Calculated properties

MS1 run on Zr4CN2 in Imma finished: density of states within about 0.4 eV of the Fermi level = 0.315 states/eV per atom
BEEF-vdW run on Co5V3 in Cmmm, neutral Co-site vacancy (site 1 of 3), 32 atoms per supercell finished: density of states within about 0.4 eV of the Fermi level = 1.165 states/eV per atom, net spin moment of the cell = 0.000 μB, largest spin moment on one atom = 0.000 μB
DFT-HSE06 run on SrHfCu4Al2 in P-6m2 finished: density of states within about 0.4 eV of the Fermi level = 0.366 states/eV per atom
DFT-HSE06 run on Al15Ag2NiTi3 in Cm finished: density of states within about 0.4 eV of the Fermi level = 0.353 states/eV per atom, energy of mixing from TiNiAl5 and TiAgAl5 in the R3m structure = 12.76 meV/atom